r2SCAN shifted to the HSE06 gap gives Na2GdTbO4 (No. 119) (remark: 4f levels left out) a direct absorption onset at α = 1 μm⁻¹ of 5.60 eV, a calculated absorption onset relative to the band gap of 0.08 eV, a direct absorption onset at α = 10 μm⁻¹ of 6.18 eV, a direct absorption coefficient at 589 nm of 0.00 per μm and a photovoltaic efficiency limit of a 0.5 μm film from direct optical transitions of 0.0 %.
r2SCAN shifted to the HSE06 gap gives LaAcNb2O8 (I-4) a direct absorption onset at α = 1 μm⁻¹ of 5.94 eV, a calculated absorption onset relative to the band gap of 0.12 eV, a direct absorption onset at α = 10 μm⁻¹ of 6.05 eV, a direct absorption coefficient at 589 nm of 0.00 per μm and a photovoltaic efficiency limit of a 0.5 μm film from direct optical transitions of 0.0 %.
r2SCAN shifted to the HSE06 gap predicts that NaLaCu2F8 (No. 97) has a direct absorption onset at α = 1 μm⁻¹ of 5.62 eV, a calculated absorption onset relative to the band gap of 0.08 eV, a direct absorption onset at α = 10 μm⁻¹ of 5.80 eV, a direct absorption coefficient at 589 nm of 0.00 per μm and a photovoltaic efficiency limit of a 0.5 μm film from direct optical transitions of 0.0 %.
r2SCAN shifted to the HSE06 gap predicts that BaBiO2I (No. 63) has a direct absorption onset at α = 1 μm⁻¹ of 4.43 eV, a calculated absorption onset relative to the band gap of 0.43 eV, a direct absorption onset at α = 10 μm⁻¹ of 4.85 eV, a direct absorption coefficient at 589 nm of 0.00 per μm and a photovoltaic efficiency limit of a 0.5 μm film from direct optical transitions of 0.0 %.
r2SCAN+rVV10 shifted to the HSE06 gap predicts that C20H10F6 (No. 15) has a direct absorption onset at α = 1 μm⁻¹ of 2.97 eV, a calculated absorption onset relative to the band gap of 0.05 eV, a direct absorption onset at α = 10 μm⁻¹ of 3.01 eV, a direct absorption coefficient at 589 nm of 0.00 per μm and a photovoltaic efficiency limit of a 0.5 μm film from direct optical transitions of 2.8 %.
r2SCAN+rVV10 shifted to the HSE06 gap predicts that C6H14Bi2I8N2O4S2 (No. 4) has a direct absorption onset at α = 1 μm⁻¹ of 3.16 eV, a calculated absorption onset relative to the band gap of 0.01 eV, a direct absorption onset at α = 10 μm⁻¹ of 3.41 eV, a direct absorption coefficient at 589 nm of 0.00 per μm and a photovoltaic efficiency limit of a 0.5 μm film from direct optical transitions of 3.0 %.
r2SCAN+rVV10 shifted to the HSE06 gap predicts that C12H12I3N2Sb (No. 2) has a direct absorption onset at α = 1 μm⁻¹ of 3.04 eV, a calculated absorption onset relative to the band gap of 0.12 eV, a direct absorption onset at α = 10 μm⁻¹ of 3.13 eV, a direct absorption coefficient at 589 nm of 0.00 per μm and a photovoltaic efficiency limit of a 0.5 μm film from direct optical transitions of 4.2 %.
r2SCAN shifted to the HSE06 gap predicts that Cs2H6TeO6Cl2 (No. 14) has a direct absorption onset at α = 1 μm⁻¹ of 5.26 eV, a calculated absorption onset relative to the band gap of 0.05 eV, a direct absorption onset at α = 10 μm⁻¹ of 5.70 eV, a direct absorption coefficient at 589 nm of 0.00 per μm and a photovoltaic efficiency limit of a 0.5 μm film from direct optical transitions of 0.0 %.
r2SCAN shifted to the HSE06 gap gives Li2Sr6Cr2ON8 (No. 2) a direct absorption onset at α = 1 μm⁻¹ of 2.81 eV, a calculated absorption onset relative to the band gap of 0.04 eV, a direct absorption onset at α = 10 μm⁻¹ of 3.10 eV, a direct absorption coefficient at 589 nm of 0.00 per μm and a photovoltaic efficiency limit of a 0.5 μm film from direct optical transitions of 6.8 %.
r2SCAN+rVV10 shifted to the HSE06 gap gives C11H8BrN3O (No. 2) a direct absorption onset at α = 1 μm⁻¹ of 3.17 eV, a calculated absorption onset relative to the band gap of 0.07 eV, a direct absorption onset at α = 10 μm⁻¹ of 3.42 eV, a direct absorption coefficient at 589 nm of 0.00 per μm and a photovoltaic efficiency limit of a 0.5 μm film from direct optical transitions of 2.9 %.
r2SCAN+rVV10 shifted to the HSE06 gap predicts that C4H5N3 (No. 36) has a direct absorption onset at α = 1 μm⁻¹ of 6.06 eV, a calculated absorption onset relative to the band gap of 0.05 eV, a direct absorption onset at α = 10 μm⁻¹ of 6.23 eV, a direct absorption coefficient at 589 nm of 0.00 per μm and a photovoltaic efficiency limit of a 0.5 μm film from direct optical transitions of 0.0 %.
r2SCAN+rVV10 shifted to the HSE06 gap predicts that C6H4O2NCl (No. 2) has a direct absorption onset at α = 1 μm⁻¹ of 4.22 eV, a calculated absorption onset relative to the band gap of 0.14 eV, a direct absorption onset at α = 10 μm⁻¹ of 4.42 eV, a direct absorption coefficient at 589 nm of 0.00 per μm and a photovoltaic efficiency limit of a 0.5 μm film from direct optical transitions of 0.0 %.
r2SCAN+U shifted to the HSE06 gap gives BaSrNiF6 (No. 163) a direct absorption onset at α = 1 μm⁻¹ of 7.99 eV, a calculated absorption onset relative to the band gap of 1.49 eV, a direct absorption onset at α = 10 μm⁻¹ of 8.23 eV, a direct absorption coefficient at 589 nm of 0.00 per μm and a photovoltaic efficiency limit of a 0.5 μm film from direct optical transitions of 0.0 %.
r2SCAN shifted to the HSE06 gap + spin-orbit coupling gives RaH2 (No. 194) a direct absorption onset at α = 1 μm⁻¹ of 3.72 eV, a calculated absorption onset relative to the band gap of 0.93 eV, a direct absorption onset at α = 10 μm⁻¹ of 4.19 eV, a direct absorption coefficient at 589 nm of 0.00 per μm and a photovoltaic efficiency limit of a 0.5 μm film from direct optical transitions of 0.4 %.
r2SCAN shifted to the HSE06 gap predicts that Ca6N3I2Br (No. 164) has a direct absorption onset at α = 1 μm⁻¹ of 3.49 eV, a calculated absorption onset relative to the band gap of 0.11 eV, a direct absorption onset at α = 10 μm⁻¹ of 3.89 eV, a direct absorption coefficient at 589 nm of 0.00 per μm and a photovoltaic efficiency limit of a 0.5 μm film from direct optical transitions of 1.2 %.
r2SCAN+U+rVV10 shifted to the HSE06 gap gives LiCaMnCl5 (No. 15) a direct absorption onset at α = 1 μm⁻¹ of 6.09 eV, a calculated absorption onset relative to the band gap of 0.15 eV, a direct absorption onset at α = 10 μm⁻¹ of 6.73 eV, a direct absorption coefficient at 589 nm of 0.00 per μm and a photovoltaic efficiency limit of a 0.5 μm film from direct optical transitions of 0.0 %.